Within r²SCAN+rVV10, K₂Ca₃I₈ (space group C2/m, #12) is found to have a magnetic moment of 0.00 μB per atom.

Within diffusion Monte Carlo on cohesion (with LDA's fixed nodes), Al₅Sb₃Te₃ (space group Pmm2, #25) is found to have an E_coh (DMC) of 3.43 eV per atom.